orthorhombic Cd₃STe₂ (Cmc2₁, #36) by Stillinger-Weber (force field) → atomic volume 30.6 Å^3/atom
trigonal HgSe₂Te₂Zn₃ (P3m1, #156), +3% uniaxial strain along [11-20] by N12 → atomic volume 27.3 Å^3/atom
cubic intermetallic Co₃Ga (Fm-3m, #225) by optB86b-vdW (remark: doubtful) → atomic volume 11.0 Å^3/atom
rhombohedral As₂B₅Bi₂Sb (R3m, #160) by DFT (r2SCAN) → atomic volume 17.3 Å^3/atom